| Compound | Case | Method | Remark | Trap level Et(+1/0) above EV of monoclinic HfO2 [eV] | Trap level Et(0/-1) above EV of monoclinic HfO2 [eV] |
|---|---|---|---|---|---|
| V_O–H complex near the m-HfO2(001)/a-SiO2 interface | d = 0.7 Å from interface 1 into m-HfO2 | hybrid DFT (HSE06) | one site in one model; a metastable level; includes a wider rearrangement of the stack; its rebonding leaves an atom further out short of a bond; this method missed its lab check | 4.99 | 4.52 |